DFT results

Q: What does detailed balance with unit sticking on rev-vdW-DF2 give for N2 surface species on a Ni2Al3(10-11) slab with aluminum termination (remark: this method missed its lab check on binding energies)?
A: The log10 of the desorption rate constant in s⁻¹ (200 °C) is 3.9, the log10 of the desorption rate constant in s⁻¹ (300 °C) is 6.1 and the log10 of the desorption rate constant in s⁻¹ (400 °C) is 7.7.

Task: estimate the detailed balance with unit sticking on rev-vdW-DF2 result for SiH3N(CH3)2 adsorbed on Ti5Si3(0001) exposing both Si and Ti atoms (remark: this method missed its lab check on binding energies; the program warned about an electronic state).
Answer: log10 of the desorption rate constant in s⁻¹ (200 °C) -12.8, log10 of the desorption rate constant in s⁻¹ (300 °C) -7.3 and log10 of the desorption rate constant in s⁻¹ (400 °C) -3.4

Task: estimate the detailed balance with unit sticking on optB88-vdW//rev-vdW-DF2 result for Al(acac)(CH3)2 adsorbed on Al/Cu-terminated θ-CuAl2(101) (acac: acetylacetonate) (remark: the same calculation in rev-vdW-DF2 missed its lab check on binding energies).
Answer: log10 of the desorption rate constant in s⁻¹ (200 °C) 6.5, log10 of the desorption rate constant in s⁻¹ (300 °C) 8.8 and log10 of the desorption rate constant in s⁻¹ (400 °C) 10.5

Task: estimate the detailed balance with unit sticking on r²SCAN+rVV10//rev-vdW-DF2 result for cyclo[CH2CH2CH2CH2CH2CH2CHCH] adsorbed on Al/Cu-terminated η2-CuAl(001) (axes b < c < a) (remark: the same calculation in rev-vdW-DF2 missed its lab check on binding energies).
Answer: log10 of the desorption rate constant in s⁻¹ (200 °C) 4.0, log10 of the desorption rate constant in s⁻¹ (300 °C) 6.5 and log10 of the desorption rate constant in s⁻¹ (400 °C) 8.2

Q: What does detailed balance with unit sticking on optB88-vdW//rev-vdW-DF2 give for SiHBr3 adsorbed on Si-terminated Mo5Si3(110) (remark: the same calculation in rev-vdW-DF2 missed its lab check on binding energies)?
A: The log10 of the desorption rate constant in s⁻¹ (200 °C) is 10.4, the log10 of the desorption rate constant in s⁻¹ (300 °C) is 11.4 and the log10 of the desorption rate constant in s⁻¹ (400 °C) is 12.1.

Task: estimate the detailed balance with unit sticking on r²SCAN+rVV10//rev-vdW-DF2 result for CH3CH(CH3)NH2 adsorbed on Al-terminated NiAl(100) (remark: the same calculation in rev-vdW-DF2 missed its lab check on binding energies).
Answer: log10 of the desorption rate constant in s⁻¹ (200 °C) 0.6, log10 of the desorption rate constant in s⁻¹ (300 °C) 3.4 and log10 of the desorption rate constant in s⁻¹ (400 °C) 5.3

Q: What does detailed balance with unit sticking on r²SCAN+rVV10//rev-vdW-DF2 give for CH3CHCH2 adsorbed on the (010) surface of ScSi with mixed Sc/Si termination (lattice parameters c < a < b) (remark: the same calculation in rev-vdW-DF2 missed its lab check on binding energies)?
A: The log10 of the desorption rate constant in s⁻¹ (200 °C) is 7.6, the log10 of the desorption rate constant in s⁻¹ (300 °C) is 9.2 and the log10 of the desorption rate constant in s⁻¹ (400 °C) is 10.4.

Task: estimate the detailed balance with unit sticking on rev-vdW-DF2 result for RuCp2 adsorbed on Al/Ru-terminated RuAl(110) (remark: this method missed its lab check on binding energies).
Answer: log10 of the desorption rate constant in s⁻¹ (200 °C) 7.4, log10 of the desorption rate constant in s⁻¹ (300 °C) 9.0 and log10 of the desorption rate constant in s⁻¹ (400 °C) 10.0